First-principles data

W₂Nb₂S₅Se₃ (P3m1, #156); PBE+D3(BJ); lattice constant a 3.269 Å; length of lattice vector c 24.58 Å
Nb₃C₂I (P3̄m1, #164), neutral point defect Bᵢ, periodic cell with 24 atoms; PBEsol; max. displacement of host atoms 1.469 Å
ruthenium cobalt silicide RuCoSi₂ (P2₁, #4); r2SCAN; total magnetic moment per atom 0.25 Bohr magnetons per atom
BiSb3Te6 (Pm), sheet, 1 layer; PET-MAD-S 1.6+D3(BJ) (machine-learned potential); cleavage energy 0.36 J m⁻²
Ga₂BAs₃ (P3m1, #156), (112̄0) surface, 7.7 Å thick film; PBE+D3(BJ) (remark: doubtful: it includes the strain energy of another functional's geometry); surface energy 0.68 J m⁻²
PtAu3 (C2/m); SevenNet-l3i5 (machine-learned potential); ΔHf 0.03 eV/atom
scandium aluminum oxide ScAl₃O₆ (R3, #146), point defect Zn_Sc, on 1 of 4 sublattice sites; PBEsol; total spin moment ms of the cell 1 μ_B; maximum local spin moment 0.098 μ_B
Ga₅InPSb₅ (Pmm2, #25), point defect Si_Ga (site 1 of 5), 10% Si substitution; PBEsol (remark: doubtful); total spin moment ms of the cell 0.375 μ_B; maximum local spin moment 0.054 μ_B